Calculated properties

compound  space group  theory  remark  bulk modulus [GPa]  expt.
NaZnCdAlSe3S  P1  PBEsol  -  48  -
ScRh2Si2  I4/mmm  SevenNet-0 (machine-learned potential)  -  158  -
ordered Ba0.5Ca0.5AgTeF  P4mm  PBEsol  -  54  -
La2AgCu  Amm2  HSE06  -  47  -
CdGaSbTe  R3m  SevenNet-0 (machine-learned potential)  -  32  -
ordered Cs1.5Rb0.5AuAs0.5P0.5  Pm  PBEsol  -  19  -
Co3GaAl2  P4/mmm  HSE06  -  205  -
InGaAlP3  Cc  GFN1-xTB (tight binding)  -  72  -
BeCu2I4  I-42m  MACE-MPA-0 (machine-learned potential)  -  22  -
Mg3ZrIr4  P4/mmm  SevenNet-0 (machine-learned potential)  -  141  -
CuAu-ordered copper indium disulfide  -  PET-OMAD-S (machine-learned potential)  -  73  CuInS2 (chalcopyrite, I-42d): bulk modulus = 71.1 GPa
Hf4ZrRh  P4/mmm  PBEsol  -  124  -
B5N2P2As  I-4m2  GFN1-xTB (tight binding)  -  210  -
Gd3KNa2S6  C2/m  PBEsol  -  46  -
Sc3Au2Zn  P4/mmm  HSE06  -  98  -
Mg3IrAu2  P4/mmm  PBEsol  -  108  -
In2Al5As5P2  R3m  PET-MAD-S 1.6 (machine-learned potential)  -  67  -
ZrSn3S6Se2  C2/m  PET-OMat-S (machine-learned potential)  -  35  -
ordered CaSi0.5Ge1.5O5  P-1  MACE-MPA-0+D3(BJ) (machine-learned potential)  -  134  -
FrK2F3  P-3m1  HSE06  -  27  -
CaAuAs  P-6m2  optB88-vdW  -  63  -
Ca2Mn2Ge2C  C2/m  PBEsol  -  81  -
WHfTaC3  Imm2  PET-OMAD-S (machine-learned potential)  -  295  -
ordered ZnS0.2Te0.8  I-4m2  PET-OMAD-S (machine-learned potential)  -  53  -
CdAu2Al  P4/mmm  MACE-MPA-0 (machine-learned potential)  doubtful: it relaxed to a cell whose proportions differ from the given one's by over 8%  101  -
In7Sn2  P-31m  HSE12s  -  44  -
YIrCoSi2  I-4m2  HSE06  -  174  -
ordered AlAs0.5P0.5  C222  PBEsol  -  79  -
ordered RbCd0.5Zn0.5F3  Fm-3m  CAM-B3LYP  -  72  -
Ca2PdSi  Amm2  PBEsol  -  48  -
HfNbAl4  F-43m  PBEsol  -  135  -
Ca2AgAs  Fm-3m  MACE-MPA-0 (machine-learned potential)  -  39  -